First-principles data

We ran r2SCAN+rVV10 on rhombohedral CsIrCl6 in R-3m and found that its volume is 28.8 Å³ per atom. We ran r2SCAN meta-GGA on cubic VFe2Co in F-43m and found that its wavelength (dip in reflectance) is 440 nm and its reflectance (dip in reflectance) is 55 %.